Within DFT-PBEsol, VTaCN (space group P-3m1) is found to have an energy of formation of -0.7 eV per atom.

Within SevenNet-l3i5 (machine-learned potential), BiCdCaK2Sb (space group I212121) is found to have an energy of formation of -0.6 eV per atom.

Within WC, Ga3Cu3SiSe8 (space group P-4) (remark: doubtful: it includes the strain energy of another functional's geometry) is found to have an energy of formation of -0.4 eV per atom.

Within DFT-PBEsol, CdCa3BaTe5 (space group Cm) is found to have an energy of formation of -1.4 eV per atom.

Within DFT (LDA), Y2In3Ga3N8 (space group P3m1) (remark: doubtful: it includes the strain energy of another functional's geometry) is found to have an energy of formation of -0.7 eV per atom.

MoMgSrCaO6 (space group F-43m) was studied in r²SCAN+D3(BJ), where its energy of formation equals -2.9 eV per atom.

SrN3I (space group P21/m) was studied in DFT-HSE06 (remark: doubtful: it includes the strain energy of another functional's geometry), where its energy of formation equals -0.6 eV per atom.

Cd3ZnSe4 (space group R3m) was studied in DFT-r2SCAN, where its energy of formation equals -0.8 eV per atom.

Within SevenNet-0 (machine-learned potential), ZrAuZn4 (space group P6/mmm) is found to have an energy of formation of -0.3 eV per atom.

Within DFT-r2SCAN, CdRu2Al3 (space group P4/mmm) is found to have an energy of formation of -0.5 eV per atom.

Within DFT-r2SCAN, In2BNSb2 (space group Cm) is found to have an energy of formation of 0.1 eV per atom.

Ti2SnC (titanium tin carbide) (space group R3m) was studied in vdW-DF2, where its energy of formation equals -0.6 eV per atom.

Within DFT-PBEsol, Pt5Au (space group P4/mmm) is found to have an energy of formation of 0.0 eV per atom.

Pb4SSe2Te (space group Cmmm) was studied in DFT (LDA), where its energy of formation equals -0.5 eV per atom.

Within MACE-MPA-0 (machine-learned potential), YLaO4 (space group P1) is found to have an energy of formation of -3.0 eV per atom.

ZnCaSi2N4 (space group I-4) was studied in WC, where its energy of formation equals -1.3 eV per atom.